DFT results

We ran MACE-MPA-0 (machine-learned potential) on Zr2Ti2GaAl3 (space group P2/m) and found that its formation energy per atom is -0.41 eV per atom.